Crystal	System	Method	Remark	Result
aqueous cleavage of the Si-O bond of Si-OH at a corner of the cube Si8O12, whose other corners bear H (a cluster model of SiO2) by water	associative mechanism, in pure water, 3 extra water molecules treated explicitly	ωB97M-V/SMD//B3LYP-D4	this method missed its lab check	relative electronic energy of intermediate 3 (adduct, separated reactants as zero) -2.0 kJ/mol; electronic energy change from the isolated reactants to the fourth TS (cleavage of the silicon–oxygen bond) 2.2 kJ/mol; electronic energy of the product complex relative to the isolated reactants -35.7 kJ/mol
W(110), with half a layer of O in threefold hollows (2×1)	O atom (in CH2O; bonded to H and C; donating an H bond to O) of reacted HCOOH (split into CH2O (on W) and O (on W)), coverage 0.88 per nm²	RPBE ΔSCF on r2SCAN+rVV10 geometries	not checked against measurements; other products may be lower	O 1s BE shift (adsorbate-free surface WF added, ref. O bound to H and C in HCOOH gas) -3.60 eV